First-principles data

## bare (0001) surface of α-quartz SiO2, capped by siloxane (Si–O–Si) bridges, etch step (*O)2SiF2 + HF(g) + NH3(g) → (*O)SiF3 + *OH + NH3(g) (HF breaking the Si-O back bond, with NH3 as the proton's relay; once the site has reacted with 2 HF), 1.44 nm² cell
HSE06-D3(BJ)//r2SCAN+rVV10 with a CCSD(T) cluster correction results
remark: not checked against measurements
energy of co-adsorption of both molecules prior to reaction (exothermic negative): -0.92 eV
E(separated products) − E(separated reactants): -0.25 eV
reaction energy from separated reactants to adsorbed products: -0.94 eV